Computed values

compound & case & theory & remark & mean initial-state Ti 2p binding energy shift relative to the electrode-interior average [eV] & lower end of the range of initial-state Ti 2p XPS shifts relative to the mean line within the electrode [eV] & maximum Ti 2p initial-state CLS with respect to the average line position in the electrode interior [eV] \\
\hline
HfO$_2$ (monoclinic, (001) orientation) between TiN(111) electrode layers & model's 7 Ti atoms bonded to three N, one Hf and one O in the electrode in a stack & PBEsol on r2SCAN geometries & atoms' shifts narrowly missed their lab check; one small model of the interface & -0.64 & -0.78 & -0.53 \\
orthorhombic Hf$_{0.5}$Zr$_{0.5}$O$_2$ slab between the (111) surfaces of two TiN electrodes & model's 3 Ti atoms bonded to three N, one Hf and one O in the electrode in a stack & PBEsol on r2SCAN geometries & atoms' shifts narrowly missed their lab check; one small model of the interface; the stack's own moments are left out & -0.52 & -0.70 & -0.38 \\